Q: What does BEEF-vdW give for MgYRh$_2$SnSi [C2/m] (remark: doubtful: it includes the strain energy of another functional's geometry)?
A: The energy of mixing from MgYRh2Sn2 and MgYRh2Si2 in the P-3m1 structure is -20.38 meV/atom.

Task: estimate the BEEF-vdW result for Mg2Y2Rh4Sn3Si [Cm] (remark: doubtful: it includes the strain energy of another functional's geometry).
Answer: energy of mixing from MgYRh2Sn2 and MgYRh2Si2 in the P-3m1 structure 0.511 meV/atom